Calculated properties

Formula  Symmetry  Theory  Remark  Result
TiCoGe  No. 189  DFT (r2SCAN)  doubtful: it relaxed to a cell whose proportions differ from the given one's by over 8%  mean atomic volume 13.8 Å^3/atom
Ca7As3O2  No. 139  DFT-PBEsol  -  minimum optical phonon frequency ω_min at the Γ point (imaginary modes negative) 65.39 1/cm